LDA gives Cl substituting for Se (site 1 of 3) in Ag3BiSe4 [Pmn21] (1 in 16) a density of states within about 0.4 eV of the Fermi level of 0.539 states/eV per atom.

r2SCAN+D3(BJ) gives trigonal S4Se4VW3 [#156] a density of states within about 0.4 eV of the Fermi level of 0.107 states/eV per atom, a spin polarisation near the Fermi level of -41.14 % and a largest spin moment on one atom of 0.965 μB.

r2SCAN gives NiMoAlB2 [C2/m] a density of states within about 0.4 eV of the Fermi level of 0.337 states/eV per atom.

PBEsol gives lautite (AsCuS) a density of states within about 0.4 eV of the Fermi level of 0.107 states/eV per atom.

PBEsol gives a neutral aluminum-on-scandium antisite defect (next to 8 Al) in orthorhombic AgAl3Sc4 [#47] (simulation box of 32 atoms) a density of states within about 0.4 eV of the Fermi level of 0.669 states/eV per atom.

r2SCAN gives Ag substituting for Mg in MgSc3Ru2 [P4/mmm] (25% Ag) a density of states within about 0.4 eV of the Fermi level of 0.522 states/eV per atom.

HSE06 gives a neutral vacancy on the gold sublattice in cubic AuBiSr [#216] (simulation box of 24 atoms) a density of states within about 0.4 eV of the Fermi level of 0.158 states/eV per atom.

AM05 predicts that a neutral vacancy on the lanthanum sublattice in tetragonal Al3LaSi [#107] (simulation box of 25 atoms) has a density of states within about 0.4 eV of the Fermi level of 0.457 states/eV per atom.

HSE06 predicts that a neutral tin-on-calcium antisite defect (site 1 of 4) in orthorhombic Ca7GeN2Sn2 [#65] (simulation box of 24 atoms) has a density of states within about 0.4 eV of the Fermi level of 0.136 states/eV per atom.

r2SCAN predicts that a germanium dopant on a tin site (site 4 of 4) in triclinic Mg2Sn4Sr [#2] (substituted fraction x = 1/16) has a density of states within about 0.4 eV of the Fermi level of 0.361 states/eV per atom.

r2SCAN predicts that a neutral rhodium-on-zirconium antisite defect in cubic HfMoRhZr [#216] (simulation box of 32 atoms) has a density of states within about 0.4 eV of the Fermi level of 0.674 states/eV per atom.

PBEsol gives a zinc dopant on an indium site (9-fold site) in orthorhombic In3La5O [#69] (substituted fraction x = 1/12) (remark: doubtful: the average over energy may be far from the value at the Fermi level itself, and can even change the other way) a density of states within about 0.4 eV of the Fermi level of 1.040 states/eV per atom.

r2SCAN predicts that a niobium dopant on a magnesium site in spinel Mg2O4V (substituted fraction x = 1/8) has a density of states within about 0.4 eV of the Fermi level of 0.228 states/eV per atom, a spin polarisation near the Fermi level of 98.66 %, a net spin moment of the cell of 7 μB and a largest spin moment on one atom of 1.490 μB.

HSE06 gives a neutral vacancy on the platinum sublattice (site 2 of 4) in tetragonal In2Pt9W [#123] (simulation box of 24 atoms) a density of states within about 0.4 eV of the Fermi level of 0.333 states/eV per atom.

rSCAN gives orthorhombic MoPt4W [#59] a density of states within about 0.4 eV of the Fermi level of 0.540 states/eV per atom.

BLYP predicts that a platinum dopant on a palladium site (9-fold site) in hexagonal Al6CaPd4 [#187] (substituted fraction x = 1/12) has a density of states within about 0.4 eV of the Fermi level of 0.350 states/eV per atom.

PBEsol gives Mg2Sc3MnS8 [R-3m] a density of states within about 0.4 eV of the Fermi level of 0.158 states/eV per atom, a spin polarisation near the Fermi level of 79.26 % and a largest spin moment on one atom of 3.610 μB.

r2SCAN gives Sb substituting for Si (site 2 of 3) in Fe11Si5 [Pm-3m] (10% Sb) a density of states within about 0.4 eV of the Fermi level of 0.760 states/eV per atom, a spin polarisation near the Fermi level of -32.13 %, a net spin moment of the cell of 41.24 μB and a largest spin moment on one atom of 2.729 μB.

r2SCAN+rVV10 gives Ta3W3Mo [R3m] a density of states within about 0.4 eV of the Fermi level of 0.581 states/eV per atom.

optPBE-vdW predicts that rhombohedral Ba3BiO [#166] has a density of states within about 0.4 eV of the Fermi level of 0.546 states/eV per atom.

rev-vdW-DF2 gives Ti substituting for Nb in Nb2Ge [I4/mcm] (1 in 16) a density of states within about 0.4 eV of the Fermi level of 0.734 states/eV per atom.

r2SCAN predicts that orthorhombic Fe4GaGeMn2 [#38] has a density of states within about 0.4 eV of the Fermi level of 0.738 states/eV per atom, a spin polarisation near the Fermi level of -23.91 % and a largest spin moment on one atom of 2.869 μB.

PBEsol gives a zinc dopant on a bismuth site in mullite-type Bi2Fe4O9 (substituted fraction x = 1/4) (remark: not the ground state; doubtful: the moment doesn't fit the electron count, so bands are partly filled on this k-mesh) a density of states within about 0.4 eV of the Fermi level of 0.623 states/eV per atom, a spin polarisation near the Fermi level of -43.40 %, a net spin moment of the cell of 22.52 μB and a largest spin moment on one atom of 3.327 μB.

vdW-DF3-opt1 gives a tellurium dopant on a boron site in AlB2-type tantalum diboride [#191] (substituted fraction x = 1/16) a density of states within about 0.4 eV of the Fermi level of 0.359 states/eV per atom.

BEEF-vdW predicts that CaPdRhGeP [C2] has a density of states within about 0.4 eV of the Fermi level of 0.599 states/eV per atom and an energy of mixing from CaRh2GeP and CaPd2GeP in the I4mm structure of 39.20 meV/atom.

r2SCAN predicts that Cd substituting for Al in MoCuAl4 [I4/mmm] (1 in 16) has a density of states within about 0.4 eV of the Fermi level of 0.158 states/eV per atom.

PBEsol gives an iron dopant on a silver site in CuAl2-type AgIn2 (substituted fraction x = 1/8) a density of states within about 0.4 eV of the Fermi level of 0.477 states/eV per atom, a spin polarisation near the Fermi level of -19.96 %, a net spin moment of the cell of 1.97 μB and a largest spin moment on one atom of 2.147 μB.

HSE06 gives a neutral Ga interstitial in Sr2Au3Ga6 [P31m] (33-atom cell) a density of states within about 0.4 eV of the Fermi level of 0.321 states/eV per atom.

r2SCAN+D3(BJ)-ATM gives a neutral As-on-Pd antisite (site 2 of 3) in La2Pd4As3P [P-4m2] (40-atom cell) a density of states within about 0.4 eV of the Fermi level of 0.340 states/eV per atom.

optB88-vdW gives a hafnium dopant on a tantalum site (site 2 of 2) in 6R-tantalum(IV) selenide [#160] (5.56% Hf doping) (remark: doubtful: the cells may differ in a second way, such as a distortion that only some of them made, so their differences needn't come from the stated change) a density of states within about 0.4 eV of the Fermi level of 0.514 states/eV per atom.

r2SCAN+D3(BJ)-ATM gives a neutral vacancy on the titanium sublattice in hexagonal AlCu3Ti2 [#194] (simulation box of 36 atoms) a density of states within about 0.4 eV of the Fermi level of 0.640 states/eV per atom, a spin polarisation near the Fermi level of 10.93 %, a net spin moment of the cell of 14.81 μB and a largest spin moment on one atom of 1.154 μB.

HSE06 predicts that a nickel dopant on a rhodium site (site 2 of 2) in orthorhombic NbRh [#51] (substituted fraction x = 1/12) has a density of states within about 0.4 eV of the Fermi level of 0.697 states/eV per atom.